Calculated properties

compound; symmetry; case; method; remark; result; observed
InAl3N3As; P3m1; -; r2SCAN; -; enthalpy of formation -0.68 eV per atom; -
Cr3Si; Pm-3n; -3.6% biaxial strain in the (110) plane; r2SCAN; -; "ρ_calc 7.134 g/cm3; mean nearest-neighbour distance 2.259 angstrom; d_min(Si–first shell) 2.432 angstrom; longest Si–X distance (X = first-shell neighbor) 2.547 angstrom; (110) out-of-plane strain 2.569 %"; unstrained Cr3Si (A15, Pm-3n): density = 6.52 g/cm³ (pycnometric)
MoNbS2Se2; Amm2; -; LDA; -; density of states within about 0.4 eV of the Fermi energy 0.484 states/eV per atom; -
TiB; Cmcm; -; HSE03; -; "density of states within about 0.2 eV of the Fermi energy 0.384 states/eV per atom; average electron speed at the Fermi level 5.128 10⁵ m/s"; -
Ca4AgZn; P4/mmm; -; PBEsol; -; enthalpy of formation -0.18 eV per atom; -
MgHg2ZnS4; R3m; -; HISS; -; incompressibility 67 GPa; -
In2Al2N3As; Pm; under biaxial strain of -3% in the (001) plane; SOGGA; -; "density of states within about 0.2 eV of the Fermi energy 0.157 states/eV per atom; strain-induced change in total energy 18.66 meV per atom; ⟨σ_∥⟩ (tension positive) -6.440 GPa"; -
B11 TiCu; -; (100) in-plane biaxial strain of +2.4%, no out-of-plane cell relaxation; HSE06; -; frequency of the lowest Γ-point optical mode (negative values denote imaginary frequencies) 167.7 cm-1; -
Cd2SnSiN4; I-4; on the lattice of Zn2SnSiN4; PBEsol; without LO-TO splitting; maximum zone-center phonon frequency (no LO-TO splitting) 947 cm-1; -
Ag2ZnSiS3Se; Cm; constrained to the Ag2CdSiS3Se lattice; HSE06; -; computed E_g 1.74 eV; -
MgMnSe2; Cm; -; HSE06; not the ground state; "orientationally averaged effective hole mass (harmonic average) 0.458 m0; largest single-site spin moment (m_max) 4.590 Bohr magnetons"; -
Ag2SnH6; Fm-3m; -; PET-OMat-S (machine-learned potential); -; enthalpy of formation 0.71 eV per atom; -